- MnS (manganese sulfide) in P42/mnm, No. 136, in the unit cell of CdS: PBEsol+DMFT largest screened d-shell local moment in the paramagnetic phase 4.829 Bohr magnetons, maximum equal-time d-shell moment 4.846 Bohr magnetons